- wurtzite zinc monoxide, point defect Bi_{Zn}, spin state with total moment 1 μB for defect charge +2 and 0 μB for defect charge +1: r²SCAN (remark: one charge would lose its carrier to a band; such barriers missed their lab check, and real ones can be far lower) classical hole trapping barrier from configuration-coordinate potential energy curves, defect charge +1 before capture 0.40 eV
- dissociation of adsorbed CH3CH2OH into adsorbed CH3CHOH and H on CH2CHCHCH2-precovered Ru(0001) (2.0 CH2CHCHCH2 per nm²), cell cross-section 1.02 nm^2: RPBE//rev-vdW-DF2 (remark: it binds differently on the clean surface) transition-state destabilization relative to the clean surface, both energies referenced to the gas (positive = less stable) 0.38 eV